formula; space group; functional; volume [Å³ per atom]
Co9Fe7; #221; r²SCAN; 11